Computed values

When wz-ZnO with a cation-site Mg concentration of 33.3% ((0001) film at -3% biaxial strain, one quasi-random Zn32Mg16O48 cell) is calculated with r2SCAN+rVV10 (remark: not checked against measurements), the longitudinal wave velocity along the c axis at constant electric displacement is 7.56 km/s.
We ran PBEsol on wurtzite Al₀.₆₇Sc₀.₃₃N in which Mg replaces 2.08% of the cations and O replaces 2.08% of the anions (stress-free, one quasi-random Al31Sc16MgN47O cell) and found that its longitudinal wave velocity along the c axis at constant electric displacement is 8.40 km/s.
When wurtzite Al₀.₇₅Sc₀.₂₅N in which Be replaces 2.08% of the cations and O replaces 2.08% of the anions (stress-free, one quasi-random Al35Sc12BeN47O cell) is calculated with LDA, the longitudinal wave velocity along the c axis at constant electric displacement is 9.06 km/s.
When wurtzite GaN:Si with 6.25% cation-site substitution and 2.08% of cation sites vacant for charge compensation (stress-free, one quasi-random Ga44Si3N48 cell) is calculated with PBEsol (remark: not checked against measurements), the longitudinal wave velocity along the c axis at constant electric displacement is 8.01 km/s.
We ran PBEsol on wz-AlN with a cation-site B concentration of 4.17% ((0001) film at -2% biaxial strain, one quasi-random Al46B2N48 cell) (remark: not checked against measurements) and found that its longitudinal wave velocity along the c axis at constant electric displacement is 11.38 km/s.
When wz-AlN with a cation-site La concentration of 8.33% ((0001) film at +1% biaxial strain, one quasi-random Al44La4N48 cell) is calculated with r2SCAN+rVV10 (remark: not checked against measurements), the longitudinal wave velocity along the c axis at constant electric displacement is 9.63 km/s.
We ran PBEsol on Sr-Sn co-doped wurtzite GaN with 4.17% Sr and 4.17% Sn on the cation sites (stress-free, one quasi-random Ga44Sr2Sn2N48 cell) (remark: not checked against measurements) and found that its longitudinal wave velocity along the c axis at constant electric displacement is 7.49 km/s.
We ran PBEsol on wz-GaN with a cation-site Sc concentration of 25% ((0001) film at +2% biaxial strain, one quasi-random Ga36Sc12N48 cell) (remark: not checked against measurements) and found that its longitudinal wave velocity along the c axis at constant electric displacement is 6.88 km/s.
We ran PBEsol on Mg-Ta co-doped wurtzite GaN with 16.7% Mg and 8.33% Ta on the cation sites (stress-free, one quasi-random Ga36Mg8Ta4N48 cell) (remark: not checked against measurements) and found that its longitudinal wave velocity along the c axis at constant electric displacement is 7.11 km/s.
When wz-GaN with a cation-site B concentration of 4.17% ((0001) film at -2% biaxial strain, one quasi-random Ga46B2N48 cell) is calculated with PBEsol (remark: not checked against measurements), the longitudinal wave velocity along the c axis at constant electric displacement is 8.34 km/s.
When wurtzite AlN with Sc on 8.33% of the cation sites ((0001) film at -3% biaxial strain, one quasi-random Al44Sc4N48 cell) is calculated with LDA (remark: not checked against measurements), the longitudinal wave velocity along the c axis at constant electric displacement is 11.00 km/s.
When wurtzite AlN with Si on 6.25% of the cation sites and compensating vacancies on 2.08% of the cation sites ((0001) film at +3% biaxial strain, one quasi-random Al44Si3N48 cell) is calculated with PBEsol (remark: not checked against measurements), the longitudinal wave velocity along the c axis at constant electric displacement is 9.96 km/s.
We ran r2SCAN+rVV10 on wurtzite Ga0.75Sc0.25N with La on 4.17% of the cation sites (stress-free, one quasi-random Ga34Sc12La2N48 cell) (remark: not checked against measurements) and found that its longitudinal wave velocity along the c axis at constant electric displacement is 7.09 km/s.
When Mg-Si co-doped wurtzite AlN with 8.33% Mg and 8.33% Si on the cation sites ((0001) film at -2% biaxial strain, one quasi-random Al40Mg4Si4N48 cell) is calculated with PBEsol (remark: not checked against measurements), the longitudinal wave velocity along the c axis at constant electric displacement is 11.06 km/s.
When wz-AlN with a cation-site Ga concentration of 66.7% (stress-free, one quasi-random Ga32Al16N48 cell) is calculated with HSE06, the longitudinal wave velocity along the c axis at constant electric displacement is 8.89 km/s.
When wz-GaN with a cation-site Sb concentration of 16.7% (stress-free, one quasi-random Ga40Sb8N48 cell) is calculated with LDA (remark: not checked against measurements; the gap is narrow, which makes responses unsure), the longitudinal wave velocity along the c axis at constant electric displacement is 6.89 km/s.
When Zn-Hf co-doped wurtzite AlN with 8.33% Zn and 8.33% Hf on the cation sites ((0001) film at +3% biaxial strain, one quasi-random Al40Zn4Hf4N48 cell) is calculated with r2SCAN (remark: not checked against measurements), the longitudinal wave velocity along the c axis at constant electric displacement is 8.40 km/s.
We ran r2SCAN on wurtzite Al₀.₆₇Sc₀.₃₃N:Ti with 6.25% cation-site substitution and 2.08% of cation sites vacant for charge compensation (stress-free, one quasi-random Al28Sc16Ti3N48 cell) and found that its longitudinal wave velocity along the c axis at constant electric displacement is 8.08 km/s.
When Na-In co-doped wurtzite ZnO with 4.17% Na and 4.17% In on the cation sites (stress-free, one quasi-random Zn44Na2In2O48 cell) is calculated with PBEsol (remark: not checked against measurements), the longitudinal wave velocity along the c axis at constant electric displacement is 6.13 km/s.
When wz-AlN with a cation-site In concentration of 25% (stress-free, one quasi-random Al36In12N48 cell) is calculated with HSE06, the longitudinal wave velocity along the c axis at constant electric displacement is 8.98 km/s.
We ran r2SCAN on wurtzite AlN with Mg on 8.33% of the cation sites and Ti on 8.33% of the cation sites ((0001) film at -1% biaxial strain, one quasi-random Al40Mg4Ti4N48 cell) (remark: not checked against measurements) and found that its longitudinal wave velocity along the c axis at constant electric displacement is 10.47 km/s.
We ran HSE06 on wurtzite Zn0.67Mg0.33O with Al on 12.5% of the cation sites and compensating vacancies on 6.25% of the cation sites (stress-free, one quasi-random Zn23Mg16Al6O48 cell) (remark: not checked against measurements) and found that its longitudinal wave velocity along the c axis at constant electric displacement is 6.72 km/s.
We ran PBEsol on wurtzite GaN with Zn on 6.25% of the cation sites and compensating vacancies on 2.08% of the N sites (stress-free, one quasi-random Ga45Zn3N47 cell) (remark: not checked against measurements) and found that its longitudinal wave velocity along the c axis at constant electric displacement is 7.72 km/s.
We ran r2SCAN on Be-Ti co-doped wurtzite GaN with 4.17% Be and 4.17% Ti on the cation sites (stress-free, one quasi-random Ga44Be2Ti2N48 cell) (remark: not checked against measurements) and found that its longitudinal wave velocity along the c axis at constant electric displacement is 8.11 km/s.
When wurtzite GaN with Er on 16.7% of the cation sites (stress-free, one quasi-random Ga40Er8N48 cell) is calculated with LDA (remark: not checked against measurements), the longitudinal wave velocity along the c axis at constant electric displacement is 6.63 km/s.
When wz-AlN with a cation-site Nd concentration of 16.7% (stress-free, one quasi-random Al40Nd8N48 cell) is calculated with PBEsol, the longitudinal wave velocity along the c axis at constant electric displacement is 8.41 km/s.
When wurtzite AlN with Zr on 12.5% of the cation sites and compensating vacancies on 4.17% of the cation sites (stress-free, one quasi-random Al40Zr6N48 cell) is calculated with r2SCAN+rVV10, the longitudinal wave velocity along the c axis at constant electric displacement is 9.31 km/s.
We ran r2SCAN+rVV10 on phosphorus-substituted Al₀.₇₅Sc₀.₂₅N in the wurtzite structure at an anion-site concentration of 2.08% (stress-free, one quasi-random Al36Sc12PN47 cell) and found that its longitudinal wave velocity along the c axis at constant electric displacement is 9.37 km/s.
When wz-GaN with a cation-site In concentration of 25% (stress-free, one quasi-random Ga36In12N48 cell) is calculated with r2SCAN (remark: not checked against measurements), the longitudinal wave velocity along the c axis at constant electric displacement is 7.36 km/s.
We ran r2SCAN on Zn-Hf co-doped wurtzite GaN with 16.7% Zn and 16.7% Hf on the cation sites ((0001) film at -2% biaxial strain, one quasi-random Ga32Zn8Hf8N48 cell) (remark: not checked against measurements) and found that its longitudinal wave velocity along the c axis at constant electric displacement is 6.80 km/s.
We ran LDA on wz-GaN with a cation-site In concentration of 8.33% ((0001) film at 0% biaxial strain, one quasi-random Ga44In4N48 cell) (remark: not checked against measurements) and found that its longitudinal wave velocity along the c axis at constant electric displacement is 7.86 km/s.
We ran r2SCAN on wurtzite ZnO with Mg on 58.3% of the cation sites (stress-free, one quasi-random Mg28Zn20O48 cell) (remark: not checked against measurements) and found that its longitudinal wave velocity along the c axis at constant electric displacement is 7.22 km/s.